DFT results

| crystal | symmetry | functional | result |
|---|---|---|---|
| rhombohedral CoSn(BO3)2 | R-3 | Boltzmann equation in r2SCAN+U | κC/(κP + κC) at T = 300 K (r2SCAN+U phonon BTE) 1.51 %; mean fractional linewidth ⟨Γ/ω⟩ at T = 300 K from the r2SCAN+U phonon Boltzmann equation 0.92 % |
| monoclinic BiCo2BP2O10 | P21/m | Boltzmann equation in r2SCAN+U | κC/(κP + κC) at T = 300 K (r2SCAN+U phonon BTE) 10.64 %; mean fractional linewidth ⟨Γ/ω⟩ at T = 300 K from the r2SCAN+U phonon Boltzmann equation 2.00 % |
| rhombohedral NdCr3(BO3)4 | - | Boltzmann equation in r2SCAN+U | κC/(κP + κC) at T = 300 K (r2SCAN+U phonon BTE) 5.47 %; mean fractional linewidth ⟨Γ/ω⟩ at T = 300 K from the r2SCAN+U phonon Boltzmann equation 1.02 % |
| monoclinic MgNiSi2O6 | C2/c | Boltzmann equation in r2SCAN+U | κC/(κP + κC) at T = 300 K (r2SCAN+U phonon BTE) 4.00 %; mean fractional linewidth ⟨Γ/ω⟩ at T = 300 K from the r2SCAN+U phonon Boltzmann equation 1.00 % |
| triclinic GeV2O6 | P-1 | Boltzmann equation in r2SCAN+U | κC/(κP + κC) at T = 300 K (r2SCAN+U phonon BTE) 3.00 %; mean relative phonon linewidth at 300 K (r2SCAN+U) 1.9 % |
| Sr2FePdO6 | R-3 | Boltzmann equation in r2SCAN+U | κC/(κP + κC) at T = 300 K (r2SCAN+U phonon BTE) 34.17 %; mean fractional linewidth ⟨Γ/ω⟩ at T = 300 K from the r2SCAN+U phonon Boltzmann equation 6.24 % |
| double perovskite Sr2MnMoO6 | P21/c | Boltzmann equation in r2SCAN+U | κC/(κP + κC) at T = 300 K (r2SCAN+U phonon BTE) 21.09 %; mean fractional linewidth ⟨Γ/ω⟩ at T = 300 K from the r2SCAN+U phonon Boltzmann equation 3.93 % |
| tetragonal ZnMnSnO4 | P4122 | Boltzmann equation in r2SCAN+U | κC/(κP + κC) at T = 300 K (r2SCAN+U phonon BTE) 7.48 %; mean fractional linewidth ⟨Γ/ω⟩ at T = 300 K from the r2SCAN+U phonon Boltzmann equation 2.51 % |